Compound & Space group & System & Functional & Calculated bandgap [eV] & experimental value \\
\hline
ordered Ga0.25Al0.75Sb0.25As0.75 & P3m1, No. 156 & - & TASK & 0.9 & - \\
ordered In0.2Al0.8Sb & Imm2, No. 44 & under biaxial strain of +1.5% in the (001) plane & r²SCANh & 1.6 & - \\
YAlSe3 & R3m & - & DFT-LDA & 1.2 & - \\
Cu5In & C2/m, No. 12 & - & HSE & 0.0 & - \\
Al2NP & Cm, No. 8 & -1% [100] uniaxial strain & HSE & 1.0 & - \\
CaSnI4 & C2/m, No. 12 & - & HSEsol & 2.7 & - \\
Ba2MgTeO6 & Fm-3m, No. 225 & - & HSE & 4.1 & - \\
MgCd4O5 & I-4 & -0.75% uniaxial strain along [001] & GGA-PBEsol & 0.2 & - \\
Al2S3 & C2/m, No. 12 & - & HSE & 2.5 & Al2S3 (P61): band gap = 4.1 eV \\
Zr3Mo2 & R-3m & on the lattice of Ti3Mo2 & HSE & 0.0 & - \\
SnGeSi8 & Cm & - & N12 & 0.4 & - \\
Ga3AlP3As & Pmm2 & - & r²SCAN & 1.7 & - \\